the gas-phase reaction InCl3(NCMe) → InCl3 + MeCN (NCMe: acetonitrile) was studied in a collision-limit estimate on r2SCAN-D4//PBE0-D3(BJ) (remark: not checked against measurements), where its log10 of an upper bound on the high-pressure rate constant in s⁻¹ at 200 °C equals 7.0, its log10 of an upper bound on the high-pressure rate constant in s⁻¹ at 300 °C equals 8.7 and its log10 of an upper bound on the high-pressure rate constant in s⁻¹ at 400 °C equals 10.0.
Within r2SCAN-D4//ωB97X-D3(BJ), gaseous InMeF(dmp) (name: (3-dimethylaminopropyl)fluoro(methyl)indium) (remark: not checked against measurements; the ion is at best metastable) is found to have a VDE of the anion after isomerisation of 1.04 eV.
A Sc atom occupying a Zn lattice site (Sc_Zn) in zinc indium gallium oxide (ZnInGaO₄) (R3m) (ordered cell, q = +1, no phonon-electron scattering, n_def = 1e20 cm⁻³, isotropic average) was studied in HSE06 (partly with r2SCAN force constants) + T-matrix and Boltzmann transport (remark: the same calculation in r2SCAN missed its lab check on dopants that give free carriers; the real, disordered material conducts heat much less well), where its lattice thermal conductivity κL at 300 K in the mass-only approximation for defect scattering equals 24.9 W/(m·K).
the gas-phase reaction V(OiPr)4 + H2O → V(OH)(OiPr)3 + iPrOH was studied in r2SCAN-D4//PBE0-D3(BJ) (remark: not checked against measurements; the saddle lies below the separated products; the barrier from the reactants' complex may be much higher), where its ΔH‡ (298 K), one step, relative to separated reactants equals 5.2 kJ/mol.
Within B2GP-PLYP-D3(BJ)//ωB97X-D3(BJ), the loss of Cl⁻ from MgCl(NCO) on gas-phase electron attachment to leave neutral Mg(NCO) (remark: not checked against measurements) is found to have a 0 K thermochemical limit for the reaction of 1.17 eV.
zinc blende Al0.67Sc0.33N with Be on 12.5% of the cation sites and compensating vacancies on 4.17% of the N sites (stress-free, one quasi-random Al26Sc16Be6N46 cell) was studied in r2SCAN+rVV10, where its Bader charge of Al (average) equals 2.48 e, its Bader charge of Sc (average) equals 1.86 e, its Bader charge of Be (average) equals 1.71 e and its Bader charge of N (average) equals -2.27 e.
Within r2SCAN with spin–orbit coupling, B2 YMg (Pm3̄m) (r2SCAN-relaxed structure) is found to have an average Fermi velocity of 4.19 ×10⁵ m/s.
the reaction RuO(Me-amd)* → RuO* + Me-amd* on Ru(0001) (Me-amd: N,N'-dimethylacetamidinate) was studied in rev-vdW-DF2 (remark: this method puts whole depositions too far uphill), where its reaction energy for separately adsorbed reactants and products equals 0.13 eV.